Calculated properties

formula  space group  method  result  experiment
MgAl2SnN4  I-4, no. 82  DFT-r2SCAN  density 4.38 g/cm³; formation energy with respect to competing phases 38 meV atom⁻¹; E_coh 4.94 eV per atom  -
W6Re2PtC7  P-3m1, no. 164  DFT-r2SCAN  density 16.63 g/cm³; formation energy with respect to competing phases 45 meV atom⁻¹; E_coh 7.76 eV per atom; D(EF) 0.21 per eV per atom  -
Fe6AlGe  Pmmn, no. 59  DFT-r2SCAN  density 7.45 g/cm³; formation energy with respect to competing phases 36 meV atom⁻¹; E_coh 4.53 eV per atom; D(EF) 0.59 per eV per atom  -
Ac3TlO  Pm-3m, no. 221  r2SCAN+rVV10  density 10.17 g/cm³; E_coh 4.72 eV per atom; D(EF) 0.58 per eV per atom  -
Cu3Sn4  C2/m, no. 12  DFT-r2SCAN  density 8.02 g/cm³; formation energy with respect to competing phases 78 meV atom⁻¹; E_coh 3.45 eV per atom; D(EF) 0.33 per eV per atom  -
Mg2FeRu3Os2Si8  P-1  r2SCAN+rVV10  density 7.67 g/cm³; formation energy with respect to competing phases 10 meV atom⁻¹; E_coh 5.77 eV per atom  -
PtGeAs  P2_13, no. 198  DFT-r2SCAN  density 10.33 g/cm³; formation energy with respect to competing phases 94 meV atom⁻¹; E_coh 4.52 eV per atom; D(EF) 0.72 per eV per atom  -
AlTeBr7  Pc  r2SCAN+rVV10  density 3.68 g/cm³; formation energy with respect to competing phases -2 meV atom⁻¹; E_coh 2.61 eV per atom  -
α-sodium metavanadate  -  r2SCAN+U  density 2.92 g/cm³; formation energy with respect to competing phases -44 meV atom⁻¹  density = 2.91 g/cm³ (α, monoclinic, single crystal, calculated from measured cell, X-ray density)
Ti2V2WCd3  P4/mmm, no. 123  DFT-r2SCAN  density 8.66 g/cm³; formation energy with respect to competing phases 42 meV atom⁻¹; E_coh 3.75 eV per atom; D(EF) 0.71 per eV per atom  -
Ta11Ru6Hg2  I4/mmm, no. 139  DFT-PBEsol  density 15.75 g/cm³; formation energy with respect to competing phases 43 meV atom⁻¹; D(EF) 0.34 per eV per atom  -
Y5Ni6Pd6  Imm2, no. 44  DFT-r2SCAN  density 8.03 g/cm³; E_coh 4.84 eV per atom; D(EF) 0.78 per eV per atom  -
MgSnS2  Pnma, no. 62  DFT-r2SCAN  density 3.52 g/cm³; formation energy with respect to competing phases 53 meV atom⁻¹; E_coh 3.75 eV per atom  -
Ni9SiTe2  P-4m2  DFT-r2SCAN  density 7.89 g/cm³; formation energy with respect to competing phases 62 meV atom⁻¹; E_coh 4.41 eV per atom; D(EF) 0.73 per eV per atom  -
Zr2AlGe2Sb  Cmcm, no. 63  DFT-r2SCAN  density 6.65 g/cm³; formation energy with respect to competing phases 73 meV atom⁻¹; E_coh 4.81 eV per atom; D(EF) 0.46 per eV per atom  -
D023 Pd3Tl  -  DFT-r2SCAN  density 13.15 g/cm³; formation energy with respect to competing phases -30 meV atom⁻¹; E_coh 3.84 eV per atom; D(EF) 0.20 per eV per atom  -